Calculations on CdAl2SeTe3 [P1] (-1.5% uniaxial strain along [010]) with r2SCAN yield a largest Te–ligand distance in the first coordination shell of 2.836 Å and a mean transverse normal strain of 0.491 %.
Calculations on orthorhombic Hg2Zn3S2Te3 [Imm2] (uniaxially strained by -1% along [100]) with r2SCAN yield a largest Te–ligand distance in the first coordination shell of 2.798 Å and a mean transverse normal strain of 0.311 %.